First-principles data

the reaction Rh(CH2CHCH2)3* → Rh(CH2CHCH2)2(CH2CHCH)* + H* on Rh(111) by optB88-vdW//rev-vdW-DF2 (remark: the same calculation in rev-vdW-DF2 missed its lab check; the barrier may be far too high, as the path may not begin at the reactant's lowest pose; it probably has a faster way to split) -> forward barrier Ea,fwd, referenced to the adsorbed reactant 1.19 eV
the reaction MoO2F2* → MoOF2* + O* on Mo(110) precovered with 14.3 Zn per nm², 1.12 nm² cell by r2SCAN+rVV10//rev-vdW-DF2 (remark: the same calculation in rev-vdW-DF2 missed its lab check on clean surfaces' barriers; the barrier may be too high, as the path starts above the reactants' lowest state) -> forward barrier Ea,fwd, referenced to the adsorbed reactant 1.70 eV, ETS − E(gas-phase reactant) 0.02 eV